Computed values

* Cl2InTe2Y, freestanding sheet, +2.4% biaxial strain in its plane: GLLB-SC electron effective mass m* 0.85 m_0
* YNbO4 (yttrium niobate) (P-4m2): mBJ (remark: doubtful) electron effective mass m* 0.91 m_0
* Sn2GeSiO8 (P2/m): r2SCAN+D3(BJ) electron effective mass m* 0.27 m_0
* AlGaInP3 (Imm2), +3% biaxial strain in the (001) plane: DFT-LDA electron effective mass m* 0.10 m_0